DFT results

With HSE, we obtain for C_Si + H near the 4H-SiC/SiO2 interface (polar faces) (5.8 Å from the SiO2/4H-SiC(0001) Si-face interface (interface 1), on the 4H-SiC side) (remark: one site in one model; the passivant doesn't stay bonded at the defect; this method missed its lab check) an isotropic C-13 hyperfine coupling of the atom with the largest spin density, charge state 0 of 98.1 MHz.